Computed values

DD-r2SCAN run on monoclinic hafnium oxide in P2₁/c, no. 14, defect pair of hydrogen at an interstitial site and substitutional lanthanum on the hafnium site, spin state with total moment 2 μB for defect charge +2 and 1 μB for defect charge +1 (remark: the same atoms are lower as another defect) finished: generalised configuration coordinate offset ΔQ between the +2 and +1 charge states = 3.51 amu^½ Å, largest atomic displacement between the +2 and +1 charge states = 0.16 Å